PBEsol ΔSCF on r2SCAN+rVV10 geometries run on bare Ir(111), surface Ir atom (bonded to 9 Ir, and to Ru of the adsorbate; level with the adsorbate-free surface's top heavy atom; one of 4 alike) beside the adsorbed product of the step Ru(EtCp)2 → Ru(EtCp)* + EtCp*, coverage 0.98 per nm² (remark: its lab check passed, but had no case like this; the product may have lower forms) finished: Ir 4f7/2 BE (vs. EF, one-point calibration to experiment) = 60.33 eV, XPS chemical shift of Ir 4f7/2 from the substrate component = -0.48 eV